DFT results

At the DFT (r2SCAN) level, tetragonal LaHfIr2Al (I-4m2) shows a Re ε_r at 633 nm wavelength of 3.6 and an imaginary relative permittivity (2nk) at 633 nm of 13.

According to DFT (r2SCAN), hexagonal Ti6Ge2Si (P-62m) has a Re ε_r at 633 nm wavelength of -3.7 and an imaginary relative permittivity (2nk) at 633 nm of 16.

At the DFT (r2SCAN) level, Ca2RuRh3Si4 (P-4m2) shows a Re ε_r at 633 nm wavelength of 1.2 and an imaginary relative permittivity (2nk) at 633 nm of 16.

According to DFT (r2SCAN), Sr2Rh5As4 (Fmmm) has a Re ε_r at 633 nm wavelength of -0.49 and an imaginary relative permittivity (2nk) at 633 nm of 14.

According to DFT (r2SCAN), orthorhombic Sc4S3 (Cmmm) has a Re ε_r at 633 nm wavelength of -6.9 and an imaginary relative permittivity (2nk) at 633 nm of 13.

At the DFT (r2SCAN) level, B2 ScCd (Pm-3m) shows a Re ε_r at 633 nm wavelength of 0.00 and an imaginary relative permittivity (2nk) at 633 nm of 15.

At the r2SCAN+rVV10 level, cubic La6Ga2ON (Fm-3m) shows a Re ε_r at 633 nm wavelength of -8.7 and an imaginary relative permittivity (2nk) at 633 nm of 19.

According to DFT (r2SCAN), Y2Rh3Ga (R-3m) has a Re ε_r at 633 nm wavelength of -1.7 and an imaginary relative permittivity (2nk) at 633 nm of 25.

At the DFT (r2SCAN) level, Hf8Bi (I4/mmm) shows a Re ε_r at 633 nm wavelength of 0.88 and an imaginary relative permittivity (2nk) at 633 nm of 19.

According to DFT (r2SCAN), hexagonal PtCuZn3Sn2 (P63/mmc) has a Re ε_r at 633 nm wavelength of -13 and an imaginary relative permittivity (2nk) at 633 nm of 31.

At the DFT (r2SCAN) level, Pd4ZnIn3 (P4/mmm) shows a Re ε_r at 633 nm wavelength of -6.1 and an imaginary relative permittivity (2nk) at 633 nm of 4.0.

At the DFT (r2SCAN) level, Rh6PdPt (C2/m) shows a Re ε_r at 633 nm wavelength of -35 and an imaginary relative permittivity (2nk) at 633 nm of 30.

At the DFT (r2SCAN) level, orthorhombic SmRu2CP (Cmcm) shows a Re ε_r at 633 nm wavelength of 4.8 and an imaginary relative permittivity (2nk) at 633 nm of 19.

At the DFT (r2SCAN) level, monoclinic TbNi2B2 (C2/c) shows a Re ε_r at 633 nm wavelength of -0.01 and an imaginary relative permittivity (2nk) at 633 nm of 15.

According to DFT (r2SCAN), orthorhombic Sr2CuIn3 (Fmmm) has a Re ε_r at 633 nm wavelength of -6.5 and an imaginary relative permittivity (2nk) at 633 nm of 14.

According to DFT (r2SCAN), tetragonal YbPt2Si2 (I4/mmm) has a Re ε_r at 633 nm wavelength of -7.7 and an imaginary relative permittivity (2nk) at 633 nm of 12.

At the DFT (r2SCAN) level, monoclinic MgNiSn3 (C2/m) shows a Re ε_r at 633 nm wavelength of -13 and an imaginary relative permittivity (2nk) at 633 nm of 23.

According to DFT (r2SCAN), Sr3InTi2O9 (P-3m1) has a Re ε_r at 633 nm wavelength of 3.5 and an imaginary relative permittivity (2nk) at 633 nm of 0.14.

According to DFT (r2SCAN), YPtCuSi2 (P4/nmm) has a Re ε_r at 633 nm wavelength of -0.59 and an imaginary relative permittivity (2nk) at 633 nm of 12.

At the DFT (r2SCAN) level, tetragonal Ni4PdAlP (P4/mmm) shows a Re ε_r at 633 nm wavelength of -9.4 and an imaginary relative permittivity (2nk) at 633 nm of 25.

According to r2SCAN+rVV10, BiInS2 (R-3m) has a Re ε_r at 633 nm wavelength of 10 and an imaginary relative permittivity (2nk) at 633 nm of 3.9.

At the DFT (r2SCAN) level, orthorhombic HfZr2CoCu2Al3 (Amm2) shows a Re ε_r at 633 nm wavelength of 0.53 and an imaginary relative permittivity (2nk) at 633 nm of 20.

According to DFT (r2SCAN), Zr2Cu2Si3 (Cmcm) has a Re ε_r at 633 nm wavelength of 8.6 and an imaginary relative permittivity (2nk) at 633 nm of 23.

According to DFT (r2SCAN), orthorhombic SmRuGe (Pnma) has a Re ε_r at 633 nm wavelength of 2.6 and an imaginary relative permittivity (2nk) at 633 nm of 17.

According to DFT (r2SCAN), monoclinic W2Pd3Pt4 (C2/m) has a Re ε_r at 633 nm wavelength of 13 and an imaginary relative permittivity (2nk) at 633 nm of 35.

At the DFT (r2SCAN) level, orthorhombic Ir2SnSb (Pmc21) shows a Re ε_r at 633 nm wavelength of 2.0 and an imaginary relative permittivity (2nk) at 633 nm of 19.

At the DFT (r2SCAN) level, rhombohedral Hf3Nb3Sn2 (R32) shows a Re ε_r at 633 nm wavelength of 0.48 and an imaginary relative permittivity (2nk) at 633 nm of 22.

According to DFT (r2SCAN), Zr2VMn3 (P63/mmc) has a Re ε_r at 633 nm wavelength of 0.06 and an imaginary relative permittivity (2nk) at 633 nm of 25.

At the DFT (r2SCAN) level, Hf5CuPb3 (P63/mcm) shows a Re ε_r at 633 nm wavelength of 7.6 and an imaginary relative permittivity (2nk) at 633 nm of 17.

At the DFT (r2SCAN) level, Y3Pt12Zn (P4/mmm) shows a Re ε_r at 633 nm wavelength of 14 and an imaginary relative permittivity (2nk) at 633 nm of 22.

At the DFT (r2SCAN) level, Y4RhSe3 (Cmmm) shows a Re ε_r at 633 nm wavelength of 6.8 and an imaginary relative permittivity (2nk) at 633 nm of 3.5.

At the DFT (r2SCAN) level, monoclinic CoNi (C2/m) shows a Re ε_r at 633 nm wavelength of -9.6 and an imaginary relative permittivity (2nk) at 633 nm of 21.